| Crystal | System | Method | Remark | Mean Ca–X distance (X = bonded atom) [Å] | Shortest bond distance involving calcium [Å] | Effective number of neighbours coordinating calcium | Largest Ca displacement magnitude u_max from ideal positions [Å] | Mean Ti–X distance (X = bonded atom) [Å] | Shortest bond distance involving titanium [Å] |
|---|---|---|---|---|---|---|---|---|---|
| Ce-doped CaTiO3 perovskite (1 Ce replacing Ti per 8 f.u.) | stress-free P1 structure | r2SCAN+rVV10 | not checked against measurements | 2.444 | 2.296 | 7.1 | 0.34 | 1.945 | 1.858 |